Calculated properties

compound & system & theory & remark & binding energy (positive if bound) relative to interstitial H 2.9 Å into the 4H-SiC (Fermi level at the VBM of 4H-SiC) [eV] & binding energy (positive if bound) relative to interstitial H 2.9 Å into the 4H-SiC (Fermi level at mid-gap of 4H-SiC) [eV] & binding energy (positive if bound) relative to interstitial H 2.9 Å into the 4H-SiC (Fermi level at the CBM of 4H-SiC) [eV] \\
\hline
Si dangling bond with three C neighbors and an added H atom near the 4H-SiC(1$\bar{1}$00)/SiO$_{2}$ interface & 0.3 Å deep in the 4H-SiC, measured from interface 1 & r2SCAN meta-GGA & one site in one model; a lower structure may be missing; the same calculation in HSE06 missed its lab check & 1.22 & 3.61 & 2.70 \\